Calculated properties

At the r2SCAN level, the (10-10) surface of Ti2IrGa3 in P63/mmc (remark: on (10−10), with the saddle 0.28 eV below the gas) shows a kinetic barrier to dissociative adsorption of H2 gas with the r2SCAN meta-GGA of 0 eV.
At the the study of a molecule's splitting in DFT (r2SCAN, on a path from the gas that only a learned potential relaxed) level, W2TeS3 (010) in Imm2 (remark: on (010)) shows a kinetic barrier to dissociative adsorption of H2 gas with the r2SCAN meta-GGA of 0 eV.
At the r2SCAN level, Co4Fe3 (110) in I4/mmm (remark: on (110), nearest to Fe) shows a kinetic barrier to dissociative adsorption of H2 gas with the r2SCAN meta-GGA of 0.02 eV.
At the r2SCAN level, Cu6Si (11-20) in R-3m (remark: on (11−20), next to Cu) shows a kinetic barrier to dissociative adsorption of H2 gas with the r2SCAN meta-GGA of 0.436 eV, a DFT-r2SCAN energy of side-by-side H2 dissociation products of -0.54 eV and a transition-state (TS) energy for H2 splitting at the r2SCAN level of 0.44 eV.
At the r2SCAN level, Ga2SiTe (110) in I-42d (remark: on (110), nearest to Ga and Si) shows a kinetic barrier to dissociative adsorption of H2 gas with the r2SCAN meta-GGA of 0.665 eV and a transition-state (TS) energy for H2 splitting at the r2SCAN level of 0.67 eV.
According to r2SCAN, InMg2CuSe4 (102) in I-42m (remark: on (102), next to In and Se) has a kinetic barrier to dissociative adsorption of H2 gas with the r2SCAN meta-GGA of 0.833 eV, a r2SCAN activation energy for dissociation of adsorbed H2 of 0.96 eV, a transition-state (TS) energy for H2 splitting at the r2SCAN level of 0.83 eV and a DFT-r2SCAN energy of side-by-side H2 dissociation products of 0.26 eV.
According to r2SCAN, InTi3B (100) in Pm-3m (remark: on the Ti2B side of (100), with the saddle 0.25 eV below the gas) has a kinetic barrier to dissociative adsorption of H2 gas with the r2SCAN meta-GGA of 0 eV.
According to r2SCAN, TaHfGe (210) in Pnma (remark: on (210), with the saddle 0.64 eV below the gas) has a kinetic barrier to dissociative adsorption of H2 gas with the r2SCAN meta-GGA of 0 eV.